[r²SCAN] RbPtIrO6 (space group P312, No. 149): effective mass of holes in the a–b plane = 18 mₑ, m_h* (∥ c) = 5.8 mₑ
[HSE06] KTbCr2O8 (space group P212121, No. 19) (remark: 4f levels left out): calculated E_g^dir = 4.13 eV
[r²SCAN] epsilon-vanadyl phosphate (space group Cc, No. 9): band-gap shift per unit pressure = 15.5 meV/GPa, calculated volume deformation potential of the band gap a_V = -0.65 eV, calculated derivative of the smallest direct gap with respect to ln V = -1.18 eV, bulk modulus = 41.8 GPa
[r2SCAN+U shifted to the HSE06 gap] Ag3CoF6 (space group Immm, No. 71): lowest photon energy with direct absorption coefficient α_dir ≥ 1 μm⁻¹ = 3.31 eV, calculated absorption onset relative to the band gap = 0.72 eV, lowest photon energy with direct absorption coefficient α_dir ≥ 10 μm⁻¹ = 3.80 eV, linear absorption coefficient (direct transitions, 589 nm) = 0.00 per μm, maximum theoretical PV efficiency for a 0.5-micrometer-thick absorber (direct absorption only) = 1.6 %
[r2SCAN+rVV10] Ba3Pt2Sb4 (space group C2/m, No. 12): average Ba Bader charge = 1.26 e, average Pt Bader charge = -1.09 e, average Sb Bader charge = -0.40 e
[r²SCAN] Mg4Ni5Bi4 (space group R3m, No. 160): ρλ along the worst axis = 27.1 ×10⁻¹⁶ Ω m²
[r²SCAN] Ti2NiRh2 (space group Cmc21, No. 36): unscreened free-carrier plasma energy ħω_p = 2.09 eV, lowest of the three principal unscreened plasma energies = 1.90 eV, lowest plasmon excitation energy = 12.56 eV, solar absorptance of an opaque sample = 40 %, T_vis of a 10 nm film = 15 %, width of the hyperbolic region = 0.00 eV
[r²SCAN] Li3MnTi2Se6 (space group P-1, No. 2): electron effective mass m* = 1.60 mₑ
[r²SCAN] MnCo3B4 (space group Pm, No. 6): electronic DOS at the Fermi energy = 0.44 per eV per atom
[r²SCAN] TiIr2Pt (space group P4/mmm, No. 123): L* value = 84, CIE a* = 1, colour coordinate b* = -2, chroma C* = 2
[r2SCAN+rVV10] C12H25NO13 (space group P1, No. 1): 2p-projected electron count per C site in the occupied bands = 2.5, C 2p-band center vs. VBM (occupied states) = -5.53 eV, 1s-projected electron count per H site in the occupied bands = 0.5, H 1s-band center vs. VBM (occupied states) = -5.84 eV, 2p-projected electron count per O site in the occupied bands = 4.7, O 2p-band center vs. VBM (occupied states) = -3.74 eV
[HSE06] NiMnTe4 (space group P2/m, No. 10): calculated energy band gap = 0.0 eV